Calculated properties

## gas-phase dissociation Ni(acac) → Ni + acac, acac: acetylacetonato
PBE0-D3(BJ)//ωB97X-D3(BJ) results
remark: not checked against measurements
dissociation energy at 0 K: 3.90 eV

## O2_ad → 2 O_ad on Ir(111) with a preadsorbed O layer of 5.8 atoms nm⁻², surface cell area 1.03 nm²
optB88-vdW//rev-vdW-DF2 results
remark: not checked against measurements
reaction energy for separately adsorbed reactants and products: -1.79 eV

## CSL Σ=3 asymmetric tilt boundary in fcc Rh, with (22-1) of one grain facing (001) of the other and a common [1-10] tilt axis
r²SCAN + Landauer transport results
remark: this method missed its lab check
RA: 0.334 fΩ m²
R̄ (incident from (22-1) grain): 42.1 %
R̄ (incident from (001) grain): 45.1 %
area-normalized Landauer conductance: 1.306 ×10¹⁵ S/m²

## tetragonal P42/nmc HfO2 with Sn substituting 6.25% of the cations, epitaxial constraint: polar phase (001), biaxial strain -2%, orientation of lowest energy for this phase, 1 SQS, Hf30Sn2O64
HSE06 on r²SCAN+rVV10 geometries results
remark: not checked against measurements; the tetragonal cell is distorted, and is tetragonal only on average
calculated band gap (counting any defect levels): 6.1 eV

## TiN (100), bare, reaction [C6H6N]* + Ru(dmbd)(CO)3 → [C6H6N]Ru(dmbd)(CO)2* + CO (Ru(dmbd)(CO)3 = tricarbonyl(2,3-dimethylbutadiene)ruthenium) at a full inhibitor layer of aniline (bound by aniline → C6H6N* + ½ H2; 4.5 per nm²), cell footprint 1.78 nm², gas pressure set to 10 Pa
transition-state theory on rev-vdW-DF2//r²SCAN+rVV10 results
remark: not checked against measurements; from a constrained structure, not a true saddle; its electronic state is in doubt; with estimated vibrations
common logarithm of the forward reaction rate coefficient (per second, from the adsorbed state) at 250 °C: -37.2

## Al2O3, O primary knock-on atom (PKA), corundum phase, site bonded to 4 aluminum atoms, 190-atom box at 0 K, one simulation with 39.1 eV transferred to the atom, knock-on in the [-0.23 1 -0.77 0.51] direction, 55° from head-on with a bonded neighbor, initial line of flight missing the oxygen atom 2.6 Å ahead by 0.7 Å
r²SCAN molecular dynamics results
recoil atom displacement after 27.37 fs: 3.86 Å
recoil atom displacement after 42.4 fs: 4.65 Å
recoil atom displacement after 62.84 fs: 4.98 Å
recoil atom displacement after 92.33 fs: 5.05 Å
recoil atom displacement after 138.94 fs: 4.61 Å
recoil atom displacement after 208.87 fs: 4.64 Å

## O atom elimination from BO2 upon gas-phase electron capture to leave the BO⁻ anion
CCSD(T)//ωB97X-D3(BJ) results
remark: not checked against measurements
thermodynamic threshold (T = 0 K): 2.90 eV

## CI2 → CI + I (gas phase)
CCSD(T)//ωB97X-D3(BJ) results
remark: not checked against measurements
dissociation energy at 0 K: 2.04 eV

## GaN(10-10) surface with every topmost Ga capped by one NH2 and every topmost N by one H, C atom (in C3H9Si; bonded to 3 H and Si; one of 3 alike) of the adsorbed product of the step N-H* + SiMe3(NMe2) → N-SiMe3* + HNMe2, adsorption density 1.01 nm⁻²
HSE06 ΔSCF on r²SCAN+rVV10 geometries results
remark: not checked against measurements; the product may have lower forms
C 1s core-level shift relative to C bonded to 3 H and one Si in gas-phase SiMe3(NMe2): -1.39 eV

## cyclo-[C(C(C)(CH2))CH(O)CHC(C)CHCH] on Ru(0001)
r²SCAN+rVV10//rev-vdW-DF2 results
remark: the same calculation in rev-vdW-DF2 missed its lab check
E_f [CH4(g)/H2O(g)/H2(g) reference]: 10.83 eV

## Y-substituted wurtzite Al0.67Sc0.33N (8.33% cation-site substitution), (0001) film, equibiaxial strain +3%, one SQS realization (Al28Sc16Y4N48), single polarization domain
LDA results
remark: not checked against measurements
elastic constant C11: 265 GPa
elastic constant C12: 154 GPa
elastic constant C13: 142 GPa
elastic constant C33: 108 GPa
elastic constant C44: 123 GPa

## CH3N(CH3)CH2C(CH2)O* + O* -> CH3N(CH2)CH2C(CH2)O* + OH* on Cu (111)
optB88-vdW//rev-vdW-DF2 results
remark: the same calculation in rev-vdW-DF2 missed its lab check
energy barrier measured from the isolated adsorbed reactants: 1.15 eV

## Bi_Mo defect in a free-standing 2H-MoS2 monolayer
HSE results
remark: the spin is unsure; such sites, shapes and spins missed their lab check
net spin magnetic moment (q = +1): 2 Bohr magnetons

## amorphous indium gallium zinc oxide with an atomic ratio of In:Ga:Zn = 10:1:1, In atom (bonded to 6 O; 2.57 Å from the defect) at interstitial H (charge -1; as H on metal; nearest metals In at 1.9 Å, In at 2.2 Å, In at 2.6 Å, In at 3.2 Å and In at 3.3 Å)
r²SCAN results
remark: not checked against measurements; a learned potential made the glass; usually not the lowest form at this charge; without the cell's charged background, about 0.2 eV higher per unit of positive charge; with the core hole its sign may differ
In 1s XPS binding energy shift (initial-state approximation) referenced to the mean of all In sites in the defect-free film: -0.07 eV
change in the atom's initial-state In 1s binding energy on introducing the defect: 0.07 eV

## gas-phase dissociation OsMe3 → OsMe2 + CH3
r²SCAN-D4//ωB97X-D3(BJ) results
remark: not checked against measurements
dissociation energy at 0 K: 2.59 eV

## the reaction CH3NH2* → CH3* + NH2* on Al/Sc-terminated Al3Sc(111)
RPBE//rev-vdW-DF2 results
forward activation barrier from the adsorbed reactant: 2.01 eV
E_TS − E(gas-phase reactant): 1.36 eV

## GeS2 (amorphous), reaction Ge-S + H2O → Ge-OH + H-S of one molecule with one Ge-S bond, at one Ge–S–Ge bridge of 100° chosen for a low-energy transition state and product, scissile bond 2.14 Å, 3 S around the attacked Ge, 2 Ge around the leaving S
r²SCAN on r²SCAN+rVV10 geometries results
remark: the same calculation in r2SCAN+rVV10 missed its lab check on reaction energies; a learned potential made the glass; the attacked bond doesn't fully break
product-state energy with the free molecule plus empty glass as the zero of energy (negative = more stable): -0.65 eV

## monoclinic ZrO2 (space group P21/c), interstitial Cr, with the pure elements as reservoirs
rev-vdW-DF2 with HSE06 band edges results
remark: a lower state may be missing; not checked against measurements
defect formation energy at mid-gap: 1.28 eV
most stable charge state with the Fermi level at midgap: 2 e

## reaction NiCp(NO)* → Ni(Cp)* + NO* on Ni/Si-terminated NiSi(111)
optB88-vdW//rev-vdW-DF2 results
remark: the same calculation in rev-vdW-DF2 missed its lab check
forward activation barrier from the adsorbed reactant: 0.28 eV
E_TS − E(gas-phase reactant): -2.57 eV

## SiC (space group F-43m), 1/2[1-10](111) slip, shuffle plane, 2% in-plane biaxial tension
LDA on r²SCAN geometries results
remark: not checked against measurements
γ_us (normal relaxation only): 3898 mJ/m²

## β-Si3N4, Na_Si defect, net charge -3 e
GGA-PBEsol results
remark: its small supercell probably lowers the symmetry
smallest eigenvalue of the on-site force-constant matrix of Na: 8.2 eV/Å²
Na self-force constant in the principal direction of intermediate stiffness: 11.8 eV/Å²
maximum principal value of the onsite force-constant tensor Φ_ii of the sodium atom: 14.9 eV/Å²

## inward diffusion of F at the Si-terminated CoSi2(111) surface, the most weakly bound atom of an adsorbed layer of 10.1 F atoms/nm² (5 per cell), with the others left on the surface, from its most stable site up to 2.58 Å deep to that 2.58 to 5.16 Å deep
rev-vdW-DF2 results
remark: not checked against measurements; the thin clean slab is slightly more stable with its upper planes slid; a whole plane shifted sideways, so it may depend on the slab's size; metastable, as a structure with a displaced host atom lies lower
overall activation barrier E_a (not ZPE-corrected): 0.50 eV
zero-point energy (ZPE) contribution to the activation barrier: -0.01 eV
rate prefactor ν at 300 °C: 4.5e+12 s⁻¹

## GaH3(C2H4) → GaH2(C2H4) + H (gas phase)
CCSD(T)//ωB97X-D3(BJ) results
remark: not checked against measurements
dissociation energy at 0 K: 3.01 eV

## RuSi (space group Pm-3m), S_i defect, S absorbed from S2 gas into its preferred site, coordinated to 2 Si and 4 Ru
r²SCAN results
remark: not checked against measurements; the small cell strains the interstitial, raising its energy
dissolution energy neglecting zero-point vibrations: 6.10 eV
solution energy E_sol including zero-point energy: 6.16 eV